Simulation summary

| Crystal | Symmetry | Method | Remark | Total magnetic moment per atom [μ_B/atom] |
|---|---|---|---|---|
| Mn3Si (trimanganese silicide) | Fm-3m, cubic | r²SCAN | - | 0.25 |
| RbK2Sc9Te12 | C2/m, monoclinic | r2SCAN+rVV10 | - | 0.00 |
| LaRu2Ge2 | I4/mmm, tetragonal | r²SCAN | - | 0.00 |
| SrCa3Hf4O12 | R3, rhombohedral | r²SCAN | - | 0.00 |
| CuZrO3 | P21/c | r2SCAN+U+rVV10 | the magnetic order is undecided | 0.20 |
| Li6MgTe4 | R-3m, rhombohedral | r2SCAN+rVV10 | - | 0.00 |
| Hf3Ge2Nb2N4 | P-6m2, hexagonal | r²SCAN | - | 0.00 |
| CuNiO2 | I4_1/amd, tetragonal | r2SCAN+U | - | 0.00 |